- bare (110) face of GaAs with +3.0% strain parallel to the surface, neutral C atom on As's site, 1.44 nm² supercell: HSE06-D3(BJ)//r2SCAN+rVV10 (remark: r2SCAN+rVV10 missed its lab check; its electronic state is in doubt) E$_{seg}$ (layer 6 → top layer), negative if favorable -0.40 eV, segregation energy from the sixth atomic layer to the second atomic layer, negative if favourable -0.26 eV, total-energy difference E$_{3rd}$ layer − E$_{6th}$ layer 0.01 eV, layer-6-to-layer-4 segregation energy, negative values favour segregation -0.06 eV
- bare (110) face of GaAs with +3.0% strain parallel to the surface, neutral Sb atom on As's site, 1.44 nm² supercell: HSE06-D3(BJ)//r2SCAN+rVV10 (remark: r2SCAN+rVV10 missed its lab check) E$_{seg}$ (layer 6 → top layer), negative if favorable -0.21 eV, segregation energy from the sixth atomic layer to the second atomic layer, negative if favourable -0.01 eV, total-energy difference E$_{3rd}$ layer − E$_{6th}$ layer -0.05 eV, layer-6-to-layer-4 segregation energy, negative values favour segregation -0.02 eV